Calculated properties

Compound & Symmetry & System & Functional & Substitution energy [eV] \\
\hline
BiCuCa & P4/nmm, no. 129 & Bi-site Sb, 1 in 8 & MACE-MPA-0 (machine-learned potential) & -0.51 \\
P2Se & P21/m, no. 11 & Se-site Sb, 1 in 8 & PET-OMat-S+D3(BJ) (machine-learned potential) & 0.70 \\